First-principles data

formula & symmetry & case & functional & remark & result \\
\hline
amorphous Ta$_2$O$_5$ with 4.7 OH/nm² & - & reaction MoCl5 → MoCl4* + Cl* at a full inhibitor layer of acetic acid (bound by AcOH + OH* → C2H3O2* + H2O; 3.9 per nm²), less one molecule per cell,, 1.27 nm² supercell, gas pressure 10 Pa & transition-state theory on rev-vdW-DF2//r2SCAN+rVV10 & not checked against measurements; in the adsorbed product the ligand only bridges to the surface; one patch of a glass that a learned potential made; the product can fall back, so it assumes a further step that takes 1 s; the slab has a lower form; with estimated vibrations & log10 of the net rate per site in s⁻¹, ignoring competing reactions (250 °C) -7.7; log10 of the net rate per site in s⁻¹, ignoring competing reactions (400 °C) -8.4; log10 of the net rate per site in s⁻¹, ignoring competing reactions (550 °C) -9.3 \\
amorphous In-Ga-Zn oxide (In:Ga:Zn = 4:2:3) & - & Ga atom (with a share of the trapped electrons; neighbours O at 1.86, 1.87 and 1.90 Å; nearest metal In at 2.66 Å; 3.66 Å from the defect) at an O vacancy holding one H (charge -1; as H on metal; the missing O was bonded to 2 In and 1 Ga; nearest metals Ga at 1.7 Å, In at 2.1 Å, Zn at 2.7 Å, In at 3.4 Å and Zn at 3.5 Å) & LAK on r2SCAN geometries & such values missed their lab check; a learned potential made the glass; it may ionize in a larger cell; metals trap two of the electrons, and in HSE06 such forms are almost never as stable as charge +1; includes a lasting rearrangement of the glass & quadrupole coupling C_Q of ⁷¹Ga 20.5 MHz; field-gradient asymmetry η 0.72 \\
neutral Si atom interacting with a neutral Ga atom in vacuum & - & lowest potential curve found, separated-atom asymptote set to zero & scalar-relativistic PBE0 & not checked against measurements & interaction energy (0.2 Å apart) 8274.4 eV; interaction energy (0.25 Å apart) 5184.4 eV; interaction energy (0.3 Å apart) 3388.3 eV; interaction energy (0.35 Å apart) 2283.8 eV; interaction energy (0.4 Å apart) 1590.0 eV; interaction energy (0.45 Å apart) 1145.8 eV \\
the gas-phase dissociation HfCl3(OtBu)⁺ → HfCl2(OtBu)⁺ + Cl & - & - & ωB97M-V//ωB97X-D3(BJ) & not checked against measurements & dissociation energy at 0 K 2.31 eV \\
Cl substituting for Co at the coincidence interface of Si-terminated CoSi2(111) with N-terminated WC-type TaN(0001) & - & Co-site substitutional solute 1.9 Å off the interface plane, 1 solute per 0.86 nm², 7:12 surface-cell ratio, 10.9° in-plane rotation, TaN under -2.2% and -2.2% strain & r2SCAN & not checked against measurements; an idealized interface, with no sites tried inside the TaN; a lower structure may exist; the clean interface may be only metastable & segregation energy from a substitutional site in bulk CoSi2 (negative if bound) -1.59 eV \\
m-hafnia & - & Zr$_\text{Hf}$–V$_\text{O}$ complex, charge +2, on the O site with 3 Hf at 2.04 to 2.14 Å, atom: O with 2 Hf at 2.03 to 2.15 Å and 1 Zr at 2.12 Å, 2.1 Å from the defect & PBEsol ΔSCF on r2SCAN geometries & such values missed their lab check & core-level O 1s binding-energy shift (relative to the same site in the perfect crystal) 0.63 eV; core-level O 1s binding-energy shift (relative to the mean over O's sites in the perfect crystal) 0.39 eV \\
a-GaZnO (Ga:Zn = 5:1) & - & O atom (bonded to 3 Ga; 3.08 Å from the defect) at an O vacancy holding one H (charge -1; as H on metal; the missing O was bonded to 2 Ga and 2 Zn; nearest metals Ga at 1.4 Å, Ga at 1.7 Å, Ga at 2.1 Å, Ga at 3.0 Å and Ga at 3.6 Å) & LAK on r2SCAN geometries & such values missed their lab check; a learned potential made the glass; metals trap two of the electrons, and in HSE06 such forms are almost never as stable as charge +1 & quadrupole coupling C_Q of ¹⁷O 5.02 MHz \\
the reaction CNCO* → CN* + CO* on Ru(10-15) & - & - & RPBE//rev-vdW-DF2 & no saddle was found on the path & energy of the proposed path's top above the adsorbed reactant 0.00 eV \\
CO adsorbed on TiN(111), with a full layer of O in the places of the next N, and H on one O in three & - & coverage 1.08 per nm², intact & RPA@PBEsol//r2SCAN+rVV10 & not checked against measurements; an idealized termination & adsorption energy (negative if bound) -0.17 eV \\
WC (tungsten carbide) & P$\bar{6}$m2, #187 & Li$_\text{i}$ defect & PBEsol on r2SCAN geometries & not checked against measurements & solution energy (against bulk Li) 2.56 eV \\
3-layer stack of H-MoTe2 in AbA BcB CbC stacking & - & stacking written from the bottom layer up, anion sites capitalized & optB86b-vdW & not checked against measurements & lattice constant (fixed at the lone layer's) 3.518 Å; interlayer binding energy (per interface) 25.47 meV/Å²; electrostatic potential step (vacuum above minus below) -56.9 mV; out-of-plane 2D polarization (positive upward) -0.504 pC/m \\
Ni$_3$Si (trinickel silicide) & Pm$\bar{3}$m, #221 & O$_\text{i}$ migration, O$_2$ pressure of 1 bar, dilute limit assumed, compound phases excluded & r2SCAN+rVV10 + harmonic transition-state theory on rescaled r2SCAN geometries and vibrations & not checked against measurements & log10 of the permeability in atoms/(m s) (100 °C) -7.5; log10 of the permeability in atoms/(m s) (400 °C) 3.9; log10 of the permeability in atoms/(m s) (800 °C) 9.2 \\
surface obtained from clean α-Al$_2$O$_3$(0001) by exchanging 0.7 O/nm² for 2 F apiece & - & reaction O(surface) + F2(g) → 2 F(surface) + 1/2 O2(g), surface unit cell of 1.37 nm² & RPBE//r2SCAN+rVV10 & not checked against measurements & mean reaction energy (from zero up to this coverage) -5.44 eV \\
4H-silicon carbide & - & Rh$_\text{C}$ defect, 4H, C(k) site, q = +1 & PBEsol & from a small supercell, whose images affect the defect strongly & distance from Rh to Si (the 3 nearest Si) 2.21 Å; stretching force constant between Rh and Si (the 3 nearest Si) 13.6 eV/Å²; distance from Rh to Si (the 4th nearest Si) 2.25 Å; stretching force constant between Rh and Si (the 4th nearest Si) 11.0 eV/Å² \\
Li$_{13}$Sn$_5$ & P$\bar{3}$m1, #164 & after r2SCAN structural relaxation & HSE06 & - & product ρλ of resistivity and mean free path (constant mean free path, along a) 21.0 ×10⁻¹⁶ Ω m²; product ρλ of resistivity and mean free path (constant mean free path, along c) 45.2 ×10⁻¹⁶ Ω m²; product ρλ of resistivity and mean free path (constant mean free path, from the conductivity's mean over directions) 25.6 ×10⁻¹⁶ Ω m² \\
freestanding ($\bar{1}$11)-oriented monoclinic HfO$_2$ (P21/c) thin film with a thickness of 6 cation layers & - & Hf-site Dy doping at mid-thickness, 2 Dy and 1 vacant O site per 44 Å² of film, uncapped & PBEsol on r2SCAN+rVV10 geometries & not checked against measurements & solution energy (taking up bixbyite Dy2O3 and giving off monoclinic HfO2) 0.747 eV per Dy; magnitude of the change on doping in the vacuum-level step 0.46 eV \\